Calculated properties

Calculations on Y4Te5Se3 in Fmm2 with r2SCAN meta-GGA yield an average bond length from Se to its 5 closest atoms of 3.086 Å.